Computed values

formula, space group, case, functional, remark, result
zinc-blende BAs, -, Cr(B), DD-RSH-CAM, this method missed its lab check on levels, emission FWHM at 300 K for hole capture in charge state -1 0.22 eV
MgAl2O4 spinel, Fd-3m, As on O's site, DD-RSH-CAM, this method missed its lab check on levels, emission FWHM at 300 K for hole capture in charge state -1 0.76 eV
3C-SiC, F-43m, Mo on Si's site, DD-RSH-CAM, -, emission FWHM at 300 K for hole capture in charge state 0 0.41 eV
B-Ta₂O₅, "C2/c, monoclinic", "F(O), site 8f (2 × Ta, mean bond length 1.92 Å)", HSE, this method missed its lab check on levels, emission FWHM at 300 K for hole capture in charge state 0 0.60 eV
trigonal Te, -, Niᵢ, HSE, an unsure finite-size correction; a lower state may be missing; this method missed its lab check on levels, emission FWHM at 300 K for hole capture in charge state 0 0.25 eV
ferroelectric LiNbO3, R3c, Cr on Li's site, HSE, this method missed its lab check on levels, emission FWHM at 300 K for electron capture in charge state +3 0.74 eV
α-Si₃N₄, -, "Re(Si), Wyckoff position 6c, coordinated by 4 N at an average distance of 1.74 Å", HSE, -, emission FWHM at 300 K for hole capture in charge state -1 0.62 eV
C-type Y₂O₃, -, N(O), HSE, not checked against measurements, emission FWHM at 300 K for electron capture in charge state 0 0.64 eV
monoclinic As₂Se₃, -, "Sb(Se), occupying 4e with 2 As neighbours at an average 2.45 Å", HSE, not checked against measurements, emission FWHM at 300 K for hole capture in charge state -1 0.21 eV
GaN, -, Ta(Ga), DD-RSH-CAM, -, emission FWHM at 300 K for hole capture in charge state +1 0.58 eV
alpha-quartz SiO₂, "P3₂21, trigonal", Nb(Si), DD-RSH-CAM, this method missed its lab check on levels, emission FWHM at 300 K for hole capture in charge state 0 0.98 eV
GeAsSe, "Pnna, orthorhombic", Sb(Se), DD-RSH-CAM, this method missed its lab check on levels, emission FWHM at 300 K for hole capture in charge state -1 0.21 eV
zinc-blende ZnSe, F-43m, Si on Se's site, DD-RSH-CAM, -, emission FWHM at 300 K for hole capture in charge state -1 0.36 eV
zinc-blende BN, -, Mgᵢ, DD-RSH-CAM, a lower state may be missing; this method missed its lab check on levels, emission FWHM at 300 K for hole capture in charge state +1 0.83 eV
HfO2, P42/nmc, interstitial Ni, HSE, a lower state may be missing; this method missed its lab check on levels, emission FWHM at 300 K for hole capture in charge state +1 0.74 eV
alpha-BeO, -, C(Be), DD-RSH-CAM, a charge may not be stable, emission FWHM at 300 K for hole capture in charge state +1 1.21 eV